Relaxed structures from a DFT study of Ni on Si's site at the C core of the Lomer edge dislocation in SiC (F-43m)

They can include metastable forms and reference structures, such as a clean host or a free molecule. Learned potentials proposed many of the starting structures, and made any amorphous part.

The defect in the dipole's cell (C280NiSi279, charge -2, net moment 2 μB), relaxed in r2SCAN:
560
Lattice="15.3561 -15.482 -1.5404 15.3562 15.482 1.5401 0 0 12.3218" pbc="T T T"
Si 15.307 -13.82 -0.003
C 16.97 -12.721 0
C 13.916 -12.647 0.001
Si 15.752 -9.393 0.002
Si 18.831 -9.44 0.001
Si 12.736 -9.323 0
Si 9.729 -9.213 0
C 20.434 -8.354 0
C 14.277 -8.263 0.001
C 17.318 -8.299 0.002
C 8.188 -8.195 0.001
C 11.27 -8.206 0.001
Si 6.648 -5.163 0
Si 9.725 -5.164 0
Si 12.735 -5.073 0
Si 15.733 -4.989 0
Si 18.826 -4.946 0
Si 21.971 -4.884 0.005
Si 25.117 -4.88 0.002
C 8.187 -4.177 0
C 5.177 -4.059 0
C 11.196 -4.059 0
C 14.163 -3.906 0
C 17.214 -3.86 0
C 20.339 -3.792 0
C 26.748 -3.803 0.003
C 23.527 -3.719 0.009
Si 7.036 -1.04 0
Si 9.336 -1.04 0
Si 4.173 -0.677 -0.001
Si 12.197 -0.677 0
Si 1.116 -0.58 -0.003
Si 15.251 -0.582 0
Si 18.358 -0.515 -0.001
Si 28.714 -0.512 -0.011
Si 21.559 -0.37 -0.006
Si 25.503 -0.4 -0.037
C 15.064 -14.904 1.54
Si 14.071 -11.566 1.54
Si 17.122 -11.631 1.54
C 18.761 -10.56 1.54
C 15.666 -10.485 1.54
C 12.676 -10.373 1.54
Si 8.187 -7.185 1.54
Si 11.272 -7.189 1.54
Si 14.287 -7.197 1.54
Si 17.33 -7.189 1.54
Si 20.438 -7.205 1.542
Si 23.544 -7.209 1.541
C 6.64 -6.176 1.541
C 9.734 -6.176 1.541
C 12.777 -6.117 1.54
C 15.788 -6.081 1.54
C 18.869 -6.073 1.54
C 21.984 -6.046 1.543
Si 8.186 -3.176 1.54
Si 5.248 -3.017 1.54
Si 11.124 -3.018 1.541
Si 14.041 -2.822 1.54
Si 17.099 -2.758 1.54
Si 20.263 -2.667 1.539
Si 26.819 -2.67 1.535
Si 23.553 -2.549 1.536
C 6.77 -2.05 1.54
C 9.603 -2.05 1.541
C 3.928 -1.759 1.54
C 12.444 -1.759 1.54
C 15.463 -1.67 1.54
C 18.558 -1.612 1.54
C 28.521 -1.611 1.538
C 21.771 -1.483 1.54
C 25.308 -1.486 1.549
Si 6.232 1.435 1.54
Si 10.139 1.436 1.54
Si 3.044 1.599 1.54
Si 13.327 1.598 1.54
Si 16.419 1.662 1.54
Si 19.441 1.757 1.539
Si 27.642 1.75 1.53
Si 22.258 2.08 1.537
Si 24.834 2.072 1.533
C 8.191 2.408 1.54
C 4.782 2.656 1.54
C 11.595 2.654 1.54
C 14.761 2.757 1.54
C 17.814 2.831 1.54
C 20.701 3.048 1.541
C 26.385 3.047 1.54
C 23.546 3.318 1.541
Si 6.624 5.946 1.541
Si 9.754 5.947 1.54
Si 12.902 6.041 1.54
Si 15.982 6.087 1.54
Si 18.993 6.163 1.541
Si 22.004 6.27 1.54
C 8.188 7.107 1.541
C 11.299 7.126 1.54
C 14.417 7.177 1.54
C 17.453 7.219 1.541
C 20.461 7.274 1.541
Si 18.993 10.41 1.54
Si 12.901 10.537 1.541
Si 15.992 10.497 1.539
C 14.512 11.623 1.539
C 17.565 11.576 1.54
Si 15.307 -13.82 3.083
C 16.97 -12.721 3.081
C 13.916 -12.646 3.08
Si 15.752 -9.393 3.078
Si 18.83 -9.442 3.08
Si 12.736 -9.323 3.081
Si 9.729 -9.213 3.081
C 20.431 -8.357 3.08
C 14.277 -8.263 3.08
C 17.317 -8.3 3.079
C 8.188 -8.195 3.08
C 11.27 -8.206 3.08
Si 6.648 -5.163 3.081
Si 9.725 -5.163 3.081
Si 12.735 -5.073 3.081
Si 15.733 -4.989 3.081
Si 18.826 -4.947 3.081
Si 21.971 -4.884 3.08
Si 25.121 -4.884 3.08
C 8.187 -4.177 3.081
C 5.177 -4.059 3.081
C 11.196 -4.059 3.081
C 14.163 -3.906 3.081
C 17.215 -3.86 3.081
C 20.341 -3.793 3.081
C 26.745 -3.797 3.081
C 23.542 -3.704 3.08
Si 7.036 -1.04 3.081
Si 9.336 -1.04 3.081
Si 4.172 -0.677 3.081
Si 12.197 -0.677 3.081
Si 1.116 -0.582 3.081
Si 15.251 -0.583 3.081
Si 18.359 -0.516 3.081
Si 28.719 -0.518 3.08
Si 21.558 -0.37 3.081
Si 25.529 -0.375 3.081
C 5.897 0.376 3.081
C 10.476 0.376 3.081
C 2.797 0.516 3.081
C 13.575 0.515 3.081
C 16.663 0.577 3.081
C 19.759 0.674 3.081
C 27.322 0.675 3.08
C 22.725 1.066 3.081
C 24.363 1.067 3.081
Si 8.189 3.578 3.08
Si 4.907 3.762 3.08
Si 11.468 3.762 3.08
Si 14.608 3.851 3.08
Si 17.659 3.918 3.08
Si 20.612 4.097 3.081
Si 26.477 4.092 3.08
Si 23.547 4.279 3.081
C 6.598 4.781 3.08
C 9.78 4.781 3.08
C 12.971 4.92 3.08
C 16.067 4.993 3.08
C 19.054 5.108 3.081
C 22.015 5.268 3.081
C 25.074 5.269 3.081
Si 11.295 8.278 3.081
Si 14.403 8.29 3.081
Si 17.441 8.288 3.081
Si 20.458 8.294 3.081
C 9.742 9.437 3.082
C 12.865 9.402 3.082
C 15.942 9.401 3.08
C 18.953 9.364 3.081
Si 14.623 12.727 3.078
Si 17.684 12.662 3.08
C 16.264 13.813 3.08
C 15.068 -14.9 4.624
Si 14.084 -11.554 4.617
Si 17.127 -11.627 4.62
C 18.765 -10.558 4.62
C 15.675 -10.477 4.615
C 12.677 -10.373 4.619
Si 8.188 -7.187 4.622
Si 11.272 -7.191 4.621
Si 14.288 -7.198 4.621
Si 17.329 -7.191 4.62
Si 20.438 -7.206 4.619
Si 23.544 -7.209 4.62
C 6.641 -6.177 4.621
C 9.734 -6.177 4.621
C 12.777 -6.118 4.621
C 15.788 -6.082 4.621
C 18.869 -6.074 4.62
C 21.984 -6.046 4.618
Si 8.186 -3.176 4.621
Si 5.248 -3.017 4.621
Si 11.124 -3.017 4.621
Si 14.041 -2.822 4.621
Si 17.099 -2.758 4.621
Si 20.263 -2.667 4.622
Si 26.819 -2.67 4.626
Si 23.553 -2.549 4.625
C 6.77 -2.049 4.621
C 9.603 -2.049 4.621
C 3.928 -1.759 4.621
C 12.444 -1.759 4.621
C 15.463 -1.67 4.621
C 18.558 -1.612 4.621
C 28.521 -1.611 4.623
C 21.771 -1.483 4.621
C 25.308 -1.486 4.612
Si 6.232 1.435 4.621
Si 10.139 1.436 4.621
Si 3.043 1.599 4.622
Si 13.328 1.598 4.621
Si 16.419 1.662 4.621
Si 19.441 1.757 4.622
Si 27.642 1.75 4.63
Si 22.258 2.08 4.624
Si 24.834 2.072 4.628
C 8.191 2.408 4.621
C 4.781 2.656 4.621
C 11.595 2.654 4.621
C 14.761 2.757 4.621
C 17.814 2.831 4.621
C 20.701 3.048 4.62
C 26.385 3.047 4.621
C 23.546 3.318 4.62
Si 6.624 5.945 4.621
Si 9.754 5.945 4.621
Si 12.903 6.04 4.621
Si 15.983 6.085 4.621
Si 18.993 6.162 4.62
Si 22.004 6.27 4.621
C 8.188 7.105 4.621
C 11.3 7.124 4.621
C 14.419 7.175 4.621
C 17.454 7.219 4.62
C 20.462 7.274 4.62
Si 18.993 10.41 4.621
Si 12.904 10.534 4.621
Si 15.993 10.496 4.621
C 14.513 11.622 4.621
C 17.565 11.576 4.621
C 13.946 -12.618 6.147
Si 15.319 -13.81 6.164
C 16.983 -12.715 6.16
Si 15.753 -9.393 6.16
Si 18.833 -9.44 6.161
Si 12.737 -9.325 6.161
Si 9.729 -9.216 6.162
C 20.435 -8.354 6.161
C 14.278 -8.264 6.161
C 17.319 -8.3 6.16
C 8.188 -8.197 6.161
C 11.27 -8.208 6.161
Si 6.648 -5.164 6.161
Si 9.725 -5.164 6.161
Si 12.735 -5.074 6.161
Si 15.733 -4.989 6.161
Si 18.826 -4.946 6.161
Si 21.971 -4.884 6.156
Si 25.117 -4.88 6.159
C 8.187 -4.178 6.161
C 5.178 -4.059 6.161
C 11.196 -4.059 6.161
C 14.163 -3.907 6.161
C 17.214 -3.86 6.161
C 20.339 -3.793 6.161
C 26.748 -3.803 6.158
C 23.527 -3.719 6.152
Si 7.036 -1.04 6.161
Si 9.336 -1.04 6.161
Si 4.173 -0.677 6.162
Si 12.197 -0.677 6.161
Si 1.116 -0.58 6.164
Si 15.251 -0.582 6.161
Si 18.358 -0.515 6.162
Si 28.714 -0.512 6.172
Si 21.559 -0.37 6.168
Si 25.503 -0.4 6.198
C 5.899 0.377 6.161
C 10.476 0.376 6.161
C 2.8 0.517 6.162
C 13.574 0.515 6.161
C 16.661 0.577 6.161
C 19.757 0.675 6.161
C 27.327 0.682 6.17
C 22.724 1.066 6.161
C 24.359 1.061 6.157
Si 8.19 3.578 6.161
Si 4.91 3.763 6.161
Si 11.468 3.762 6.161
Si 14.608 3.851 6.161
Si 17.658 3.918 6.161
Si 20.61 4.099 6.161
Si 26.476 4.089 6.167
Si 23.548 4.277 6.163
C 6.599 4.782 6.161
C 9.78 4.781 6.161
C 12.971 4.92 6.161
C 16.066 4.993 6.161
C 19.053 5.11 6.159
C 22.016 5.268 6.159
C 25.075 5.269 6.159
Si 11.295 8.278 6.16
Si 14.403 8.29 6.161
Si 17.442 8.287 6.161
Si 20.459 8.292 6.162
C 9.742 9.437 6.159
C 12.865 9.402 6.16
C 15.942 9.4 6.161
C 18.954 9.363 6.161
Si 14.623 12.727 6.164
Si 17.684 12.662 6.162
C 16.264 13.813 6.162
C 25.239 -1.565 7.637
C 15.106 -14.892 7.701
Si 14.085 -11.556 7.701
Si 17.13 -11.626 7.701
C 18.768 -10.556 7.701
C 15.677 -10.477 7.701
C 12.679 -10.374 7.701
Si 8.188 -7.188 7.701
Si 11.272 -7.191 7.701
Si 14.288 -7.198 7.701
Si 17.33 -7.19 7.701
Si 20.44 -7.201 7.701
Si 23.545 -7.205 7.701
C 6.641 -6.177 7.701
C 9.734 -6.177 7.701
C 12.777 -6.119 7.701
C 15.788 -6.082 7.701
C 18.869 -6.074 7.701
C 21.987 -6.04 7.701
Si 8.187 -3.176 7.701
Si 5.248 -3.017 7.701
Si 11.124 -3.018 7.701
Si 14.041 -2.822 7.701
Si 17.099 -2.758 7.701
Si 20.267 -2.663 7.703
Si 26.772 -2.644 7.71
Si 23.582 -2.537 7.694
C 9.603 -2.05 7.701
C 6.771 -2.05 7.701
C 3.93 -1.759 7.702
C 12.444 -1.759 7.701
C 15.462 -1.67 7.701
C 18.556 -1.611 7.701
C 28.513 -1.605 7.705
C 21.768 -1.483 7.701
Si 6.237 1.436 7.701
Si 10.139 1.436 7.702
Si 3.052 1.601 7.702
Si 13.327 1.599 7.702
Si 16.418 1.663 7.702
Si 19.441 1.759 7.703
Si 27.68 1.779 7.716
Si 24.842 2.036 7.729
Si 22.257 2.087 7.703
C 8.192 2.408 7.701
C 4.788 2.658 7.701
C 11.594 2.654 7.702
C 14.76 2.758 7.701
C 17.812 2.832 7.701
C 26.386 3.045 7.7
C 20.697 3.052 7.697
C 23.554 3.313 7.694
Si 6.625 5.946 7.701
Si 9.754 5.947 7.701
Si 12.902 6.041 7.702
Si 15.982 6.086 7.702
Si 18.994 6.161 7.701
Si 22.006 6.266 7.702
C 8.188 7.107 7.701
C 11.3 7.126 7.701
C 14.417 7.177 7.702
C 17.454 7.218 7.701
C 20.463 7.272 7.702
Si 18.993 10.41 7.702
Si 12.901 10.537 7.701
Si 15.992 10.497 7.703
C 14.512 11.623 7.703
C 17.566 11.575 7.701
Si 15.32 -13.81 9.238
C 16.983 -12.715 9.243
Si 15.753 -9.393 9.243
Si 18.833 -9.439 9.242
Si 12.737 -9.325 9.241
Si 9.729 -9.216 9.24
C 20.435 -8.353 9.242
C 14.278 -8.264 9.242
C 17.319 -8.3 9.242
C 8.188 -8.197 9.242
C 11.27 -8.208 9.242
Si 6.648 -5.163 9.241
Si 9.725 -5.164 9.241
Si 12.735 -5.074 9.241
Si 15.734 -4.989 9.241
Si 18.828 -4.945 9.242
Si 21.978 -4.874 9.241
Si 25.115 -4.875 9.241
C 8.187 -4.178 9.241
C 5.177 -4.059 9.242
C 11.196 -4.059 9.241
C 14.163 -3.907 9.241
C 17.215 -3.86 9.241
C 20.341 -3.792 9.241
C 26.733 -3.797 9.241
C 23.539 -3.706 9.241
Si 7.039 -1.041 9.242
Si 9.337 -1.041 9.242
Si 4.181 -0.677 9.242
Si 12.197 -0.677 9.242
Si 1.133 -0.576 9.242
Si 15.249 -0.582 9.241
Si 18.356 -0.514 9.241
Si 28.718 -0.485 9.241
Si 21.562 -0.366 9.241
Ni 25.635 -0.369 9.241
C 5.905 0.377 9.242
C 10.476 0.376 9.242
C 2.816 0.519 9.242
C 13.573 0.515 9.242
C 16.659 0.578 9.242
C 19.751 0.677 9.242
C 27.471 0.796 9.241
C 22.704 1.082 9.241
C 24.31 1.077 9.242
Si 8.191 3.579 9.242
Si 4.912 3.764 9.242
Si 11.468 3.762 9.242
Si 14.607 3.852 9.242
Si 17.658 3.918 9.242
Si 20.612 4.096 9.242
Si 26.478 4.085 9.241
Si 23.552 4.264 9.242
C 6.601 4.783 9.242
C 9.78 4.782 9.242
C 12.971 4.921 9.242
C 16.066 4.994 9.242
C 19.054 5.108 9.242
C 22.019 5.262 9.242
C 25.076 5.266 9.241
Si 11.293 8.282 9.241
Si 14.401 8.293 9.242
Si 17.441 8.288 9.242
Si 20.459 8.292 9.241
C 9.741 9.44 9.241
C 12.862 9.406 9.242
C 15.941 9.401 9.242
C 18.953 9.363 9.241
Si 14.613 12.734 9.245
Si 17.683 12.662 9.242
C 16.265 13.813 9.243
C 13.946 -12.618 9.255
C 15.068 -14.9 10.779
Si 14.084 -11.554 10.785
Si 17.127 -11.627 10.782
C 18.766 -10.557 10.783
C 15.675 -10.477 10.787
C 12.677 -10.373 10.784
Si 8.187 -7.187 10.781
Si 11.272 -7.191 10.781
Si 14.288 -7.198 10.782
Si 17.33 -7.19 10.782
Si 20.44 -7.201 10.782
Si 23.545 -7.205 10.782
C 6.641 -6.177 10.782
C 9.734 -6.177 10.782
C 12.777 -6.118 10.782
C 15.788 -6.082 10.782
C 18.869 -6.073 10.782
C 21.987 -6.04 10.782
Si 8.187 -3.176 10.782
Si 5.248 -3.017 10.782
Si 11.124 -3.018 10.782
Si 14.041 -2.822 10.781
Si 17.099 -2.757 10.781
Si 20.267 -2.662 10.78
Si 26.772 -2.644 10.773
Si 23.582 -2.537 10.789
C 9.603 -2.05 10.782
C 6.771 -2.05 10.782
C 3.93 -1.759 10.782
C 12.444 -1.759 10.782
C 15.462 -1.67 10.782
C 18.556 -1.611 10.782
C 25.24 -1.565 10.846
C 28.513 -1.604 10.777
C 21.768 -1.483 10.781
Si 6.237 1.436 10.782
Si 10.139 1.436 10.782
Si 3.052 1.601 10.781
Si 13.327 1.599 10.782
Si 16.418 1.663 10.781
Si 19.441 1.759 10.78
Si 27.68 1.779 10.767
Si 24.841 2.036 10.754
Si 22.257 2.087 10.78
C 8.192 2.409 10.782
C 4.788 2.658 10.782
C 11.594 2.655 10.782
C 14.76 2.758 10.782
C 17.812 2.832 10.782
C 26.386 3.045 10.783
C 20.697 3.052 10.786
C 23.554 3.313 10.789
Si 6.626 5.947 10.782
Si 9.754 5.948 10.782
Si 12.902 6.042 10.782
Si 15.982 6.087 10.782
Si 18.994 6.161 10.782
Si 22.006 6.266 10.781
C 8.189 7.108 10.782
C 11.299 7.127 10.782
C 14.416 7.178 10.782
C 17.454 7.218 10.782
C 20.463 7.272 10.781
Si 18.993 10.41 10.782
Si 12.893 10.545 10.782
Si 15.99 10.499 10.782
C 14.508 11.624 10.782
C 17.564 11.575 10.782
C 5.899 0.377 12.322
C 10.476 0.376 12.322
C 2.8 0.517 12.321
C 13.574 0.515 12.322
C 16.661 0.577 12.322
C 19.757 0.675 12.322
C 27.327 0.682 12.312
C 22.724 1.066 12.322
C 24.359 1.061 12.326
Si 8.19 3.579 12.322
Si 4.911 3.763 12.322
Si 11.467 3.762 12.322
Si 14.607 3.852 12.322
Si 17.658 3.919 12.322
Si 20.61 4.099 12.322
Si 26.476 4.089 12.316
Si 23.548 4.277 12.32
C 6.6 4.782 12.322
C 9.78 4.782 12.322
C 12.97 4.921 12.322
C 16.065 4.994 12.322
C 19.053 5.11 12.324
C 22.016 5.268 12.324
C 25.075 5.269 12.324
Si 11.293 8.282 12.322
Si 14.4 8.293 12.321
Si 17.441 8.288 12.322
Si 20.458 8.293 12.321
C 9.741 9.44 12.323
C 12.861 9.406 12.321
C 15.941 9.401 12.321
C 18.953 9.363 12.322
Si 14.613 12.734 12.319
Si 17.683 12.662 12.322
C 16.265 13.813 12.321
